First-principles data

MgZrNiCu (space group F-43m, No. 216); r²SCAN (remark: metallic, and in good metals electrons carry most of the heat); B/G: 2.53; longitudinal wave speed c_L: 5.33 km s⁻¹; S-wave velocity V_S: 2.71 km s⁻¹; Debye velocity: 3.04 km s⁻¹; Debye temperature θ_D: 363 K; minimal lattice thermal conductivity (k_min): 0.96 W/m·K
CaCu2Si2 (space group P4/nmm, No. 129); r²SCAN; width of the photon-energy range with hyperbolic dispersion: 0.00 eV; mean imaginary part of the interband dielectric function from 800 to 2500 nm: 22
Na3Sr2TaS6 (space group C2/m, No. 12); r²SCAN; NN Ta–S separation: 2.47 Å; NN Na–S separation: 2.82 Å; NN Sr–S separation: 2.92 Å
BaLaCoNbO6 (space group P1); r2SCAN+U shifted to the HSE06 gap; static refractive index n(0): 2.19; optical permittivity ε_opt: 4.78; 589 nm refractive index: 2.25; Δn (long-wavelength limit): 0.030; double refraction for 589 nm light: 0.032; Abbe coefficient: 25
ScMg8Pd6 (space group R-3); r²SCAN; formation energy: -0.57 eV/atom
La2PuS3 (space group P-3m1, No. 164); r²SCAN; N(E_F) including spin-orbit coupling: 0.57 per eV per atom
FeAl2SnO6 (space group P1, No. 1); r2SCAN+U; stiffness matrix element C45: -7.5 GPa; stiffness matrix element C46: -10.0 GPa; stiffness matrix element C56: 14.9 GPa
Rb3NaTh3S8 (space group R-3m, No. 166); r2SCAN+rVV10 shifted to the HSE06 gap; refractive index at 589 nm (E ⊥ c): 2.29; RI at 589 nm (along c): 2.11